rhodium monohydride (RhH) (Fm-3m) by DFT (PBE) => largest atomic moment 0.37 μB, magnetisation 0.31 T, size of the spin polarisation at Fermi level 9 %, lead of parallel spins over the best other order 4 meV per magnetic atom
cubic perovskite thallium manganese trichloride (Pm-3m) by r2SCAN+rVV10 => largest atomic moment 4.34 μB, magnetisation 0.00 T, lead of parallel spins over the best other order -83 meV per magnetic atom; vs experimental value: TlMnCl3 (phase not stated): ordered moment 4.7 μB (for Mn, 4.2 K, neutron diffraction)
TlMnO(OH)3 (P1) by r2SCAN+U+rVV10 (remark: the magnetic order is undecided) => largest atomic moment 2.62 μB, magnetisation 0.36 T, lead of parallel spins over the best other order -0.2 meV per magnetic atom
ThMn2Al3 (P6/mmm) by DFT (r2SCAN) => largest atomic moment 3.42 μB, magnetisation 0.72 T, size of the spin polarisation at Fermi level 47 %, lead of parallel spins over the best other order 68.4 meV per magnetic atom
CaCrN2 (P4/nmm) by DFT (PBE) => largest atomic moment 1.34 μB, magnetisation 0.00 T, size of the spin polarisation at Fermi level 0.0 %, lead of parallel spins over the best other order -16 meV per magnetic atom
Rb3Mo2Cl9 (R3m) by DFT (r2SCAN) => largest atomic moment 1.97 μB, magnetisation 0.18 T
FePdF6 (C2/m) by r2SCAN+U => largest atomic moment 4.04 μB, magnetisation 0.32 T, lead of parallel spins over the best other order -13 meV per magnetic atom
VP2O7 (P21) by DFT (r2SCAN) => largest atomic moment 0.81 μB, magnetisation 0.09 T, lead of parallel spins over the best other order 1 meV per magnetic atom
AlMoO(PO4)2 (P4/ncc) by r2SCAN+U => largest atomic moment 0.43 μB, magnetisation 0.00 T, lead of parallel spins over the best other order -1 meV per magnetic atom
K2AgZnF6 (P4/mmm) by DFT (r2SCAN) (remark: the magnetic order is undecided) => largest atomic moment 0.21 μB, magnetisation 0.00 T, size of the spin polarisation at Fermi level 0.0 %, lead of parallel spins over the best other order -3 meV per magnetic atom
NaFeO3 (R-3) by DFT (PBE) => largest atomic moment 2.05 μB, magnetisation 0.00 T, lead of parallel spins over the best other order -149.6 meV per magnetic atom
LuNi5 (P6/mmm) by DFT (r2SCAN) => largest atomic moment 0.52 μB, magnetisation 0.29 T, size of the spin polarisation at Fermi level 52 %, lead of parallel spins over the best other order 28 meV per magnetic atom
Ba2EuO3 (P-3m1) by r2SCAN+rVV10 => largest atomic moment 6.57 μB, magnetisation 0.00 T, size of the spin polarisation at Fermi level 0.0 %, lead of parallel spins over the best other order -5 meV per magnetic atom
Ta4WOsTe2 (P4mm) by r2SCAN+rVV10 (remark: the magnetic order is undecided) => largest atomic moment 0.22 μB, magnetisation 0.01 T, size of the spin polarisation at Fermi level 4 %, lead of parallel spins over the best other order 0.0 meV per magnetic atom
Ni2FeO2(BO3) (Pbam) by DFT (r2SCAN) => largest atomic moment 3.85 μB, magnetisation 0.42 T, lead of parallel spins over the best other order -68 meV per magnetic atom
Heusler Co2MnGe by DFT (r2SCAN) => largest atomic moment 3.17 μB, magnetisation 1.27 T, size of the spin polarisation at Fermi level 80 %, lead of parallel spins over the best other order 150.2 meV per magnetic atom; vs experimental value: ordered moment 3.6 μB (L21, for Mn), saturation magnetisation 1.307 T (bulk)
perovskite neodymium orthochromite by r2SCAN+U (remark: 4f moments left out) => largest atomic moment 2.38 μB, magnetisation 0.00 T, lead of parallel spins over the best other order -46 meV per magnetic atom; vs experimental value: ordered moment 2.55 μB (for Cr, 4.2 K)
ReP2H8I6 (Fm-3m) by r2SCAN+rVV10 => largest atomic moment 2.13 μB, magnetisation 0.00 T, lead of parallel spins over the best other order -11 meV per magnetic atom
LuScCm2O6 (C2/m) by DFT (r2SCAN) => largest atomic moment 6.34 μB, magnetisation 0.00 T, lead of parallel spins over the best other order -11 meV per magnetic atom
ordered Rb0.5K0.5VF3 (P6_3/mmc) by r2SCAN+U => largest atomic moment 2.22 μB, magnetisation 0.00 T, lead of parallel spins over the best other order -88 meV per magnetic atom
MnCrTeSeI (Pnma) by r2SCAN+rVV10 => largest atomic moment 4.44 μB, magnetisation 0.73 T, lead of parallel spins over the best other order 9.9 meV per magnetic atom
CaFeO(AsO4) (C2/c) by r2SCAN+rVV10 => largest atomic moment 3.68 μB, magnetisation 0.00 T, lead of parallel spins over the best other order -213 meV per magnetic atom
γ-manganese monoselenide by DFT (PBE) => largest atomic moment 4.03 μB, magnetisation 0.00 T, lead of parallel spins over the best other order -220 meV per magnetic atom
NiMnF6 (P-31c) by r2SCAN+U => largest atomic moment 2.55 μB, magnetisation 0.66 T, lead of parallel spins over the best other order 4 meV per magnetic atom; vs experimental value: NiMnF6 (phase not stated): saturation moment per atom 0.569 μB (4.2 K)